r²SCAN+rVV10 run on Cr adatom on a free-standing 1H-MoS2 monolayer with two neighbouring V_S2 column vacancies, top and bottom S missing in each, at the site where it adsorbs finished: Bader partial charge of chromium = 0.76 e, atomic moment of chromium by Hirshfeld analysis = 4.10 μ_B, net magnetic moment (spin) = 4 μ_B, shortest Cr–S interatomic distance = 2.55 angstrom, shortest Cr–Mo interatomic distance = 2.65 angstrom
r²SCAN+rVV10 run on single Cr atom on freestanding monolayer h-BN with a tetravacancy (one B and its three nearest neighbours missing), at the site where it adsorbs finished: Bader partial charge of chromium = 0.82 e, atomic moment of chromium by Hirshfeld analysis = 3.96 μ_B, net magnetic moment (spin) = 4 μ_B, shortest Cr–B interatomic distance = 2.31 angstrom